Simulation summary

Task: estimate the r2SCAN meta-GGA result for the (11-20) WTaN2 surface (P3m1) (4.5 Å film) (remark: doubtful: it includes the strain energy of another functional's geometry).
Answer: surface energy 1.4 J/m²

Task: estimate the GGA-PBEsol result for Nb5TaP6 (Imm2).
Answer: DOS within ~0.4 eV of EF 0.255 states/eV per atom

Q: What does HSEsol give for Ba3SiO5 (I4/mcm)?
A: The calculated maximum gap around the Fermi energy is 4.828 eV and the calculated E_gap (HOMO-LUMO) is 4.828 eV.

Q: What does vdW-DF-C09 give for the (11-20) ordered Ga0.75Al0.25P0.75As0.25 surface (R3m) (9.7 Å film) (remark: doubtful: it includes the strain energy of another functional's geometry)?
A: The surface energy is 1.0 J/m².